DFT results

LuFeB4 (space group Pbam); r2SCAN + SOC; orbital magnetic moment of iron with spins along the b axis: 0.026 μB